DFT results

At the r2SCAN+rVV10 level, the reaction Ge-H* + Si3H8 → Ge-SiH(SiH3)2* + H2 on H/Si0.5Ge0.5(100)-(2×1) (two H per dimer, one on each atom) (1.22 nm² supercell) (remark: this method missed its lab check on barriers; one random arrangement of the alloy) shows an activation barrier (from the adsorbed state) of 1.91 eV and a transition-state energy (relative to the separated reactants) of 1.46 eV.